DFT results

| Formula | Theory | Remark | Result |
|---|---|---|---|
| amorphous LaAlSiTiOx (La:Al:Si:Ti = 54:26:11:9) | HSE06 hybrid DFT | a learned potential made the glass | calculated gap with tail states 5.20 eV |
| amorphous ZrTaOx (Zr:Ta = 62:38) | r2SCAN with HSE06's shift | a learned potential made the glass | calculated Tauc-plot optical bandgap 4.76 eV; index of refraction at 633 nm 2.187 |
| amorphous Y-Zr-O-N (cation ratio Y:Zr = 66:34, N/(N+O) = 0.05) | r2SCAN+rVV10 | a learned potential made the glass | mass density (ρ) 5.276 g/cm^3; modulus of elasticity 112 GPa; mean coordination of the cations 6.25; mean bond length 2.241 Å; per-atom formation energy -3.66 eV/atom |
| amorphous LaTiYOx (La:Ti:Y = 72:19:9) | r2SCAN meta-GGA | a learned potential made the glass | static dielectric constant 24.4 |
| amorphous ZnGaSnOx (Zn:Ga:Sn = 40:30:30) | r2SCAN meta-GGA | a learned potential made the glass | static dielectric constant 14.0 |
| amorphous Si-Ca-Al-O-N (cation ratio Si:Ca:Al = 53:36:11, N/(N+O) = 0.48) | r2SCAN with HSE06's shift | a learned potential made the glass | calculated Tauc-plot optical bandgap 4.85 eV; index of refraction at 633 nm 1.852 |
| amorphous BSiGeOx (B:Si:Ge = 48:37:15) | r2SCAN meta-GGA | a learned potential made the glass | static dielectric constant 3.85 |
| amorphous Ge–Te–Se–S (34 at.% Ge, 26 at.% Te, 30 at.% Se and 10 at.% S) | r2SCAN meta-GGA | a learned potential made the glass | static dielectric constant 13.5 |
| amorphous Si69Al16Ca15 oxide | r2SCAN+rVV10 | a learned potential made the glass | mass density (ρ) 2.461 g/cm^3; modulus of elasticity 67.1 GPa; mean coordination of the cations 4.32; mean bond length 1.813 Å; per-atom formation energy -3.07 eV/atom |
| amorphous Ge32Sb21Te47 | r2SCAN+D3 | a learned potential made the glass | ΔE_form 0.0475 eV/atom |
| amorphous Si-Zr-Al-Mg-O-N (cation ratio Si:Zr:Al:Mg = 67:17:9:7, N/(N+O) = 0.28) | r2SCAN with HSE06's shift | a learned potential made the glass | calculated Tauc-plot optical bandgap 4.18 eV; index of refraction at 633 nm 1.800 |
| amorphous SiAlYOx (Si:Al:Y = 45:37:18) | r2SCAN+rVV10 | a learned potential made the glass | mass density (ρ) 3.152 g/cm^3; modulus of elasticity 97.9 GPa; mean coordination of the cations 4.58; mean bond length 1.859 Å; per-atom formation energy -3.22 eV/atom |
| amorphous Sb–Te–Se (33 at.% Sb, 34 at.% Te and 33 at.% Se) | r2SCAN+rVV10 | a learned potential made the glass | mass density (ρ) 5.569 g/cm^3; modulus of elasticity 21.9 GPa; mean coordination number 2.54; mean bond length 2.758 Å; per-atom formation energy -0.0809 eV/atom |
| amorphous SiPOx (Si:P = 95:5) | r2SCAN+rVV10 | a learned potential made the glass | mass density (ρ) 2.238 g/cm^3; modulus of elasticity 61.7 GPa; mean coordination of the cations 3.99; mean bond length 1.619 Å; per-atom formation energy -2.91 eV/atom |
| amorphous Ge–As–Sb–Te (8 at.% Ge, 39 at.% As, 16 at.% Sb and 37 at.% Te) | r2SCAN meta-GGA | a learned potential made the glass | static dielectric constant 38.1 |
| amorphous SiMgOx (Si:Mg = 79:21) | HSE06 hybrid DFT | a learned potential made the glass | calculated gap with tail states 5.55 eV |
| amorphous InAlGaZnOx (In:Al:Ga:Zn = 52:35:8:5) | r2SCAN meta-GGA | a learned potential made the glass | static dielectric constant 11.8 |
| amorphous Sn–As–Te–Se (6 at.% Sn, 30 at.% As, 16 at.% Te and 48 at.% Se) | r2SCAN meta-GGA | a learned potential made the glass | static dielectric constant 14.5 |
| amorphous SiN (atomic ratio Si:N = 72:28, 2.377 g/cm3) | r2SCAN+rVV10 | a learned potential made the glass | modulus of elasticity 136 GPa; mean bond length 2.103 Å; per-atom formation energy -0.298 eV/atom; pressure (−Tr(σ)/3) -3.3 GPa |
| amorphous Al50Ta31Y19 oxide | r2SCAN meta-GGA | a learned potential made the glass | static dielectric constant 14.7 |
| amorphous B61Zn39 oxide | r2SCAN+rVV10 | a learned potential made the glass | mass density (ρ) 3.404 g/cm^3; modulus of elasticity 58.5 GPa; mean coordination of the cations 3.68; mean bond length 1.674 Å; per-atom formation energy -2.21 eV/atom |
| amorphous Zn57Sn25W18 oxide | r2SCAN meta-GGA | a learned potential made the glass | static dielectric constant 13.1 |
| amorphous In–As–Se (16 at.% In, 7 at.% As and 77 at.% Se) | r2SCAN with HSE06's shift | a learned potential made the glass | index of refraction at 1550 nm 2.911 |
| amorphous Ge–Se (39 at.% Ge and 61 at.% Se) | r2SCAN meta-GGA | a learned potential made the glass | static dielectric constant 12.9 |
| amorphous Hf53Si27Mg20 oxide | r2SCAN meta-GGA | a learned potential made the glass | static dielectric constant 13.5 |
| amorphous Ge–Te–Se (27 at.% Ge, 39 at.% Te and 34 at.% Se) | r2SCAN meta-GGA | a learned potential made the glass | static dielectric constant 14.0 |
| amorphous ZrSiAlOx (Zr:Si:Al = 87:7:6) | r2SCAN meta-GGA | a learned potential made the glass | static dielectric constant 22.5 |
| amorphous Al-Hf-Si-O-N (cation ratio Al:Hf:Si = 58:27:15, N/(N+O) = 0.5) | r2SCAN+rVV10 | a learned potential made the glass | mass density (ρ) 5.280 g/cm^3; modulus of elasticity 174 GPa; mean coordination of the cations 4.67; mean bond length 1.927 Å; per-atom formation energy -2.29 eV/atom |
| Ti–Zr–B glass (35 at.% Ti, 30 at.% Zr and 35 at.% B) | r2SCAN meta-GGA | a learned potential made the glass | mass density (ρ) 5.335 g/cm^3; mean coordination number 11.3; mean bond length 2.745 Å; per-atom formation energy -0.292 eV/atom |
| amorphous Zr63Ti37 oxide | r2SCAN meta-GGA | a learned potential made the glass | static dielectric constant 25.0 |
| amorphous TaTiSiOx (Ta:Ti:Si = 70:23:7) | r2SCAN with HSE06's shift | a learned potential made the glass | calculated Tauc-plot optical bandgap 4.38 eV; index of refraction at 633 nm 2.131 |
| amorphous HfTiSrOx (Hf:Ti:Sr = 56:24:20) | r2SCAN meta-GGA | a learned potential made the glass | static dielectric constant 18.5 |